DFT results

When Ga2InN3 [P-3m1] (constrained to the Sc2InN3 lattice) is calculated with SCAN (remark: doubtful), the DOS near E_F (about ±0.4 eV) is 0.056 states/eV per atom.
When ZrCo6Ge6 [P6/mmm] (+3% biaxial strain in the (0001) plane, other dimensions held) is calculated with PBEsol, the DOS near E_F (about ±0.4 eV) is 0.825 states/eV per atom.
When FeNi2Te4 [Fd-3m] is calculated with r2SCAN, the DOS near E_F (about ±0.4 eV) is 0.569 states/eV per atom.
We ran PBEsol on Nb5Si3 (pentaniobium trisilicide) [I4/mcm] ((001)-plane biaxial strain: +2%) and found that its DOS near E_F (about ±0.4 eV) is 0.446 states/eV per atom, its E(ε) − E(0) is 15.53 meV/atom and its average in-plane stress (σ_xx + σ_yy)/2 (tensile > 0) is 7.771 GPa.
We ran PBE on Nb6AlSiC4 [P-6m2] ([11-20]–[1-100] shear strain: +4.5%) and found that its DOS near E_F (about ±0.4 eV) is 0.371 states/eV per atom.
When ordered Hf0.75Ti0.25Se2 [C2/m] ([100]–[010] shear strain: +4.5%) is calculated with PBE+D3(BJ), the DOS near E_F (about ±0.4 eV) is 0.185 states/eV per atom, the E(ε) − E(0) is 2.261 meV/atom and the shear stress τ is 0.682 GPa.
When Mo3ReS8 [Pmm2] (uniaxial strain ∥ [100]: -3%) is calculated with PBE+D3(BJ), the DOS near E_F (about ±0.4 eV) is 0.216 states/eV per atom, the E(ε) − E(0) is 10.14 meV/atom and the uniaxial normal stress (compression negative) is -6.469 GPa.
When Ta2TiMoS8 [Pmm2] ((010)-plane biaxial strain: +0.5%) is calculated with r2SCAN+D3(BJ), the DOS near E_F (about ±0.4 eV) is 0.565 states/eV per atom, the E(ε) − E(0) is 0.635 meV/atom and the average in-plane stress (σ_xx + σ_yy)/2 (tensile > 0) is 1.258 GPa.